First-principles data

Calculations on tausonite (strontium titanate) with MACE-MPA-0+D3(BJ) (machine-learned potential) yield a modulus of rigidity (Hill average) of 113.3 GPa, a polycrystalline Young's modulus (Hill) of 281.0 GPa, an elastic modulus C11 of 332.6 GPa, an elastic modulus C12 of 103.6 GPa, an elastic modulus C44 of 112.6 GPa and a Poisson's ratio (Hill) of 0.240. In the lab, it shows a shear modulus of 116.8 GPa, a Young's modulus of 267 GPa, a C11 of 318.1 GPa (single crystal, 293 K, ultrasonic), a C12 of 103 GPa (cubic perovskite), a C44 of 123.5 GPa (cubic perovskite, single crystal, 295 K) and a Poisson's ratio of 0.236.
With LAK, we obtain for double perovskite BYNO (remark: doubtful) an orientationally averaged effective hole mass (harmonic average) of 1.485 m_0.
With DFT-LDA, we obtain for a freestanding sheet of W2S3Se (in-plane ε_xx = ε_yy = +4%) an orientationally averaged effective hole mass (harmonic average) of 1.032 m_0.
Calculations on beta-lithium antimonide with SevenNet-0 (machine-learned potential) yield a compression modulus of 39 GPa.